Calculated properties

crystal, symmetry, case, functional, remark, result
tetragonal Pd3AgCu2, P4/mmm, -, rev-vdW-DF2, -, D(E) averaged from about 0.4 eV below to about 0.4 eV above E_F 1.058 states/eV per atom
TaNbMoP3, Cm, -, HSE06, -, calculated E_g 0.00 eV
Zr3Se4Te2, -, "neutral Se monovacancy (site 2 of 2) in a sheet, 27-atom supercell, referenced to the pure elements", r2SCAN, -, defect formation enthalpy ΔH_f 3.30 eV
rhombohedral In3Se4, R-3m, "Ca on the In site (3-fold site), 1-in-12 replacement", r2SCAN+D3(BJ), -, length of lattice vector a 4.011 angstrom; length of lattice vector c 38.50 angstrom; mean dopant-site bond length (CN = 3) 2.809 angstrom; ΔV/V (per-atom volumes) 1.425 %
monoclinic MgCd2HgS4, Pm, "neutral Mg-on-Cd antisite (site 1 of 2), supercell size: 32 atoms", HISS, -, calculated maximum bandgap in the neighbourhood of the Fermi energy 2.664 eV; calculated energy of the lowest unoccupied state relative to the highest occupied state 2.664 eV
Ta5Sn, -, "(010)-cut slab, ~14 Å thick ({110} of the parent cubic lattice), outermost Ta replaced by W", r2SCAN, -, work function 5.05 eV
magnesium dicarbide (MgC2), -, "(110)-cut slab, roughly 14 angstroms thick", HSE06, -, IP 7.25 eV
orthorhombic LaBiIn2O6, Pmn2_1, -, r2SCAN-L, -, electron band mass 0.99 m_e
hexagonal IrCo2(11-20), P-6m2, 7.8 Å thick, r2SCAN, not the ground state, D(E) averaged from about 0.2 eV below to about 0.2 eV above E_F 0.837 states/eV per atom; spin polarisation of the electronic states near the Fermi level -49.68 %; maximum atom-resolved spin moment 2.256 μB
tetragonal Na2BeGeSe4, I-4, "neutral Na monovacancy (site 2 of 2), supercell size: 32 atoms", HSE06, -, calculated maximum bandgap in the neighbourhood of the Fermi energy 2.804 eV; calculated energy of the lowest unoccupied state relative to the highest occupied state 0.000 eV
cubic Sc2RuCo(110), Fm-3m, 11.0 Å thick, WC, -, D(E) averaged from about 0.2 eV below to about 0.2 eV above E_F 0.862 states/eV per atom
CuAl2Se4, I-42m, "(101) surface, 9.5 Å film", LDA, -, D(E) averaged from about 0.2 eV below to about 0.2 eV above E_F 0.771 states/eV per atom